Calculated properties

## clean AlAs(110), neutral Si atom on Al's site, 1.36 nm² cell
r2SCAN+rVV10 results
remark: this method missed its lab check
segregation energy from the sixth atomic layer to the top atomic layer (negative if favourable): -0.84 eV
segregation energy from the sixth atomic layer to the second atomic layer (negative if favourable): -0.46 eV
segregation energy from the sixth atomic layer to the third atomic layer (negative if favourable): -0.37 eV
segregation energy from the sixth atomic layer to the fourth atomic layer (negative if favourable): -0.24 eV

## clean (110) face of GaP, neutral Si atom on Ga's site, 1.25 nm² supercell
HSE06-D3(BJ)//r2SCAN+rVV10 results
remark: r2SCAN+rVV10 missed its lab check; its electronic state is in doubt
segregation energy from the sixth atomic layer to the top atomic layer (negative if favourable): -0.86 eV
segregation energy from the sixth atomic layer to the second atomic layer (negative if favourable): -0.58 eV
segregation energy from the sixth atomic layer to the third atomic layer (negative if favourable): -0.39 eV
segregation energy from the sixth atomic layer to the fourth atomic layer (negative if favourable): -0.25 eV

## clean (110) face of GaP, neutral C atom on P's site, 1.25 nm² supercell
rev-vdW-DF2//r2SCAN+rVV10 results
remark: r2SCAN+rVV10 missed its lab check
segregation energy from the sixth atomic layer to the top atomic layer (negative if favourable): 0.21 eV
segregation energy from the sixth atomic layer to the second atomic layer (negative if favourable): -0.10 eV
segregation energy from the sixth atomic layer to the third atomic layer (negative if favourable): 0.09 eV
segregation energy from the sixth atomic layer to the fourth atomic layer (negative if favourable): -0.03 eV

## clean GaAs(110) surface under −3.0% in-plane strain, neutral In atom on Ga's site, 1.27 nm² supercell
r2SCAN+rVV10 results
remark: this method missed its lab check
segregation energy from the sixth atomic layer to the top atomic layer (negative if favourable): -0.28 eV
segregation energy from the sixth atomic layer to the second atomic layer (negative if favourable): -0.18 eV
segregation energy from the sixth atomic layer to the third atomic layer (negative if favourable): -0.01 eV
segregation energy from the sixth atomic layer to the fourth atomic layer (negative if favourable): -0.01 eV